| Formula | Space group | Case | Method | Remark | Result |
|---|---|---|---|---|---|
| CdI2-type magnesium dichloride | - | nanosheet, 3-layer stack | rSCAN | - | electron affinity 1.99 eV |
| monoclinic YScTaNbO₈ | P2 | - | SevenNet-0+D3(BJ) (machine-learned potential) | - | volume 12.3 Å³/atom |
| PbSiGe2 | P3m1 | neutral Pb vacancy (next to 4 Ge), 32-atom cell | r2SCAN | - | density of states within about 0.4 eV of the Fermi level 0.262 states/eV per atom |
| Ge3Si3P4As2 | - | sheet | PBEsol | doubtful | ionization energy 5.52 eV |
| monoclinic MgSn₂O₃ | P2₁/m | Au_Mg center, substitution level 1/4 | LAK | doubtful: it includes the strain energy of another functional's geometry | substitution energy 5.92 eV |
| zinc(II) oxide | - | Ga_Zn center, 12.5% Ga doping | PBE | - | lattice constant a 3.295 Å; lattice constant c 5.351 Å; mean distance from the doped site to its 4 nearest neighbours 1.925 Å; change in volume per atom 1.342 % |
| monoclinic W₆C₅ | C2/m | (110)-oriented surface, 8.7 Å thin film | PBE | - | density of states within about 0.2 eV of the Fermi level 0.376 states/eV per atom |
| hexagonal strontium titanium oxide | P6₃/mmc | neutral V_O center (6-fold site), supercell size: 30 atoms, reference: pure elements | r2SCAN | doubtful: it includes the strain energy of another functional's geometry | formation energy 5.52 eV |